Calculated properties

| compound | space group | functional | mean atomic volume [Å^3/atom] |
|---|---|---|---|
| titanium molybdenum nitride TiMo3N4 | Pm-3m | r²SCAN | 10.1 |